First-principles data

When a silicon–hydrogen defect pair (Si_{La}–Hᵢ) in hexagonal La₂O₃ (charge +2, C1 but nearly Cs symmetry, local vibrational mode: the 2nd highest of 7) is calculated with DFT-r2SCAN (remark: its lab check passed, but had no case like this; may depend on the cell's size and k-points), the harmonic frequency shift on replacing the defect's hydrogen with deuterium is -2.2 cm⁻¹, the harmonic frequency ratio r = ω(H)/ω(D) for deuterium substitution of the defect's hydrogen is 1.003 and the isotopic shift Δν in the harmonic approximation (³⁰Si relative to ²⁸Si at the Si atom of the defect) is -13.2 cm⁻¹.

We ran DFT-r2SCAN on an aluminum–vacancy defect pair (Al_{Y}–V_{O}) in cubic Y₂O₃ (Ia3̄, No. 206) (charge +2, C1 symmetry, local vibrational mode: the highest of 3) (remark: its lab check passed, but had no case like this; the structure may be metastable in r2SCAN) and found that its Δω_harm (¹⁶O → ¹⁸O at an O site 1.82 Å from the defect Al) is -5.7 cm⁻¹.

We ran DFT-r2SCAN on a silicon–yttrium defect pair (Si_{Zr}–Y_{Zr}) in monoclinic ZrO₂ (P2₁/c, No. 14) (charge -1, C1 symmetry, local vibrational mode: the highest of 3) (remark: its lab check passed, but had no case like this) and found that its isotopic shift Δν in the harmonic approximation (³⁰Si relative to ²⁸Si at the Si atom of the defect) is -11.8 cm⁻¹ and its Δω_harm (¹⁶O → ¹⁸O at an O site 1.64 Å from the defect Si) is -7.3 cm⁻¹.

When B on Ga's site next to interstitial N in wurtzite GaN (P63mc) (charge +1, Cs symmetry, local vibrational mode: the 2nd highest of 8) is calculated with DFT-r2SCAN, the harmonic vibrational frequency shift on substituting ¹⁰B for the defect's ¹¹B is 22.4 cm⁻¹.

When an aluminum–hydrogen defect pair (Al_{Si}–Hᵢ) in 3C-SiC (3C polytype, charge 0, Cs symmetry, local vibrational mode: the highest of 3, mainly a stretch of C-H) is calculated with DFT-r2SCAN (remark: rough, as the stretch pulls hard on its neighbours), the harmonic frequency shift on replacing the defect's hydrogen with deuterium is -755.0 cm⁻¹, the harmonic frequency ratio r = ω(H)/ω(D) for deuterium substitution of the defect's hydrogen is 1.362 and the ¹²C→¹³C isotope shift of the harmonic frequency for one C atom 1.10 Å from the defect's H is -8.0 cm⁻¹.

When a silicon–vacancy defect pair (Si_{Al}–V_{N}) in wurtzite AlN (charge -1, Cs symmetry, local vibrational mode: the highest of 2, mostly of atoms other than the defect's Si, in a phonon gap) is calculated with DFT-r2SCAN (remark: its lab check passed, but had no case like this), the isotopic shift Δν in the harmonic approximation (³⁰Si relative to ²⁸Si at the Si atom of the defect) is -1.0 cm⁻¹ and the isotopic shift in harmonic frequency on replacing ¹⁴N with ¹⁵N at a site 1.86 Å from the defect's Si is -3.5 cm⁻¹.

We ran DFT-r2SCAN on a titanium–oxygen defect pair (Ti_{In}–Oᵢ) in cubic In₂O₃ (charge -1, C1 symmetry, local vibrational mode: the 2nd highest of 4, mostly of atoms other than the defect's O) (remark: its lab check passed, but had no case like this) and found that its harmonic ¹⁶O → ¹⁸O isotope shift for the defect O atom is -2.6 cm⁻¹.

We ran DFT-r2SCAN on a silicon–vacancy defect pair (Si_{As}–V_{As}) in cubic GaAs (charge +2, Cs symmetry, local vibrational mode: the highest of 3, mainly a stretch of Ga-Si) and found that its isotopic shift Δν in the harmonic approximation (³⁰Si relative to ²⁸Si at the Si atom of the defect) is -11.2 cm⁻¹.

When S on Si's site next to interstitial C in diamond cubic Si (Fd-3m) (charge +1, Cs symmetry, local vibrational mode: the 2nd highest of 2) is calculated with DFT-r2SCAN, the Δω_harm (³²S → ³⁴S, defect S atom) is -2.2 cm⁻¹, the Δω_harm (¹²C→¹³C at defect C) is -24.5 cm⁻¹ and the ²⁸Si→³⁰Si isotope shift of the harmonic frequency for one Si atom 1.89 Å from the defect's C is -2.3 cm⁻¹.